compound; case; functional; remark; mean S-Sr ICOHP for added S bonded to 1 Sr and 2 Ti [eV]; mean Sr–S bond order ICOBI for added S bonded to 1 Sr and 2 Ti; S–Ti ICOHP averaged over added S coordinated to 1 Sr and 2 Ti [eV]; mean S–Ti BO from ICOBI for added S bound to 1 Sr and 2 Ti
initially bare tetragonal SrTiO3(001), TiO2-ended, after replacing 2.5 O per nm² by S; 1.21 nm² cell; r2SCAN+rVV10; "a rebuilt layer, which a real surface needn't reach; from a provisional projection"; -1.12; 0.17; -3.53; 0.77